First-principles data

Ag2MoO4 (Fddd) | DFT (r2SCAN) | total magnetic moment per atom: 0.00 μB/atom
Nb4W2AuHg (Pmma) | DFT (r2SCAN) | total magnetic moment per atom: 0.00 μB/atom
TlGaO2 (P21/m) | DFT (r2SCAN) | total magnetic moment per atom: 0.00 μB/atom
NiPd2B (Pnma) | DFT (r2SCAN) | total magnetic moment per atom: 0.00 μB/atom
LiNi16Si24Te8 (R-3m) | DFT (r2SCAN) | total magnetic moment per atom: 0.00 μB/atom
Ti6N7 (Cm) | revTPSS | total magnetic moment per atom: 0.00 μB/atom
Sc2O2Se (P63/mmc) | r²SCAN+rVV10 | total magnetic moment per atom: 0.00 μB/atom
V3Ni9Cu3Zn (P21/m) | DFT (r2SCAN) | total magnetic moment per atom: 0.00 μB/atom
AgCu2O4 (P21/c) | DFT (r2SCAN) | total magnetic moment per atom: 0.11 μB/atom
Li4CuGa2AsS8 (P-42m) | r²SCAN+rVV10 | total magnetic moment per atom: 0.00 μB/atom
half-Heusler HfIrSb | r²SCAN+rVV10 | total magnetic moment per atom: 0.00 μB/atom
Zr5Pt2In4 (Pnma) | DFT (r2SCAN) | total magnetic moment per atom: 0.00 μB/atom
NdCu3Ru4O12 (Im-3) | DFT (r2SCAN) (remark: 4f moments left out) | total magnetic moment per atom: 0.20 μB/atom
Cs3TaO4 (Pmmn) | r²SCAN+rVV10 | total magnetic moment per atom: 0.00 μB/atom
Ca3TeO6 (P21/c) | hybrid DFT (HSE06) | total magnetic moment per atom: 0.00 μB/atom
Gd2Zr2O7 pyrochlore | hybrid DFT (HSE06) | total magnetic moment per atom: 0.00 μB/atom
Ti3Cr3O (Fd-3m) | DFT (PBEsol) | total magnetic moment per atom: 0.00 μB/atom
Nd3CuO6 (P2/m) | DFT (r2SCAN) (remark: 4f moments left out) | total magnetic moment per atom: 0.00 μB/atom
ThB2O5 (P21/c) | hybrid DFT (HSE06) | total magnetic moment per atom: 0.00 μB/atom
KTi4O3N2 (P-6m2) | r²SCAN+rVV10 | total magnetic moment per atom: 0.00 μB/atom
CaLa2Te4 (R-3m) | r²SCAN+rVV10 | total magnetic moment per atom: 0.00 μB/atom
orthorhombic Gd2Mo3O12 | DFT (r2SCAN) (remark: the magnetic order is undecided) | total magnetic moment per atom: 0.00 μB/atom
Ir6ZnAl5 (Cmmm) | DFT (r2SCAN) | total magnetic moment per atom: 0.00 μB/atom
CoWTe4 (Pmn21) | DFT (r2SCAN) (remark: the magnetic order is undecided) | total magnetic moment per atom: 0.09 μB/atom
GeWO5 (P4/n) | DFT (r2SCAN) | total magnetic moment per atom: 0.00 μB/atom
ZnSc3GaAl2O10 (Cm) | DFT (r2SCAN) | total magnetic moment per atom: 0.00 μB/atom
Li2Mo3S4 (P1) | DFT (r2SCAN) | total magnetic moment per atom: 0.00 μB/atom
Ac3GeTe2 (I4/mmm) | r²SCAN+rVV10 | total magnetic moment per atom: 0.00 μB/atom
K3NaMgCl6 (R-3c) | r²SCAN+rVV10 | total magnetic moment per atom: 0.00 μB/atom
CuGa2Al5 (Cmcm) | DFT (r2SCAN) | total magnetic moment per atom: 0.00 μB/atom
inverse spinel CuGa2O4 (Imma) | hybrid DFT (HSE06) (remark: the magnetic order is undecided) | total magnetic moment per atom: 0.00 μB/atom
Hf2CN (R-3m) | DFT (r2SCAN) | total magnetic moment per atom: 0.00 μB/atom